First-principles data

gas-phase dissociative electron attachment e⁻ + RhMeCl2 → RhCl2⁻ + CH3 | r²SCAN-D4//ωB97X-D3(BJ) (remark: not checked against measurements; a ground state's spin is unsure) | thermochemical onset at 0 K: -1.07 eV
gas-phase dissociative ionization e⁻ + tBu-dad → (CH3)3CNCH⁺ + (CH3)3CNCH + 2 e⁻, parent molecule: 1,4-di-tert-butyl-1,4-diazabutadiene | ωB97M-V//ωB97X-D3(BJ) | thermochemical onset at 0 K: 9.68 eV
gas-phase dissociative electron attachment e⁻ + PH2(NEtMe) → PH2⁻ + NEtMe | ωB97M-V//ωB97X-D3(BJ) (remark: not checked against measurements) | thermochemical onset at 0 K: 1.57 eV
gas-phase ion-pair formation e⁻ + BHMeCl → BHCl⁺ + CH3⁻ + e⁻ | ωB97M-V//ωB97X-D3(BJ) (remark: not checked against measurements) | thermochemical onset at 0 K: 11.97 eV
the gas-phase dissociative ionization e⁻ + NEt3 → NEt2 + C2H5⁺ + 2 e⁻, parent molecule: triethylamine | B2GP-PLYP-D3(BJ)//ωB97X-D3(BJ) (remark: this method's mean absolute error is over its lab check's limit) | thermochemical onset at 0 K: 11.14 eV
the gas-phase dissociative electron attachment e⁻ + CpH → Cp⁻ + H, parent molecule: cyclopentadiene | r²SCAN-D4//ωB97X-D3(BJ) (remark: not checked against measurements) | thermochemical onset at 0 K: 1.57 eV
the gas-phase ion-pair formation e⁻ + tBuNH2 → tBu⁺ + NH2⁻ + e⁻, parent molecule: tert-butylamine | PBE0-D3(BJ)//ωB97X-D3(BJ) (remark: not checked against measurements) | thermochemical onset at 0 K: 9.60 eV
the gas-phase dissociative ionization e⁻ + PH(OMe) → P(OMe) + H⁺ + 2 e⁻ | B2GP-PLYP-D3(BJ)//ωB97X-D3(BJ) (remark: not checked against measurements) | thermochemical onset at 0 K: 16.61 eV
dissociative electron attachment to gas-phase BH₂(CO) producing BH₂⁻ and CO | PBE0-D3(BJ)//ωB97X-D3(BJ) (remark: not checked against measurements; a ground state's spin is unsure) | thermochemical onset at 0 K: 2.16 eV
gas-phase dissociative ionization e⁻ + ReO2(OMe) → ReO2⁺ + OCH3 + 2 e⁻ | B2GP-PLYP-D3(BJ)//ωB97X-D3(BJ) (remark: not checked against measurements; a ground state's spin is unsure) | thermochemical onset at 0 K: 14.01 eV
gas-phase dissociative ionization e⁻ + IrCp(PH3) → Ir(PH3)⁺ + Cp + 2 e⁻ | r²SCAN-D4//ωB97X-D3(BJ) (remark: not checked against measurements) | thermochemical onset at 0 K: 10.71 eV
gas-phase dissociative ionization e⁻ + Mo(CO)4(SMe2) → Mo(CO)4 + Me2S⁺ + 2 e⁻ | PBE0-D3(BJ)//ωB97X-D3(BJ) (remark: not checked against measurements) | thermochemical onset at 0 K: 9.91 eV